SrSn3 [R-3m] was studied in r2SCAN, where its modulus of elasticity in shear equals 14 GPa and its tensile modulus equals 35 GPa.